First-principles data

1. In2TeS4 (space group I4/m), (100) surface, 7.3 Å film: hybrid DFT (HSE06) ionization potential 6.5 eV
2. Y2CoNiB2N2 (space group P-4m2, #115), neutral Co antisite on the N site (CoN), 32-atom cell, from the pure elements: DFT-PBEsol formation energy 5.4 eV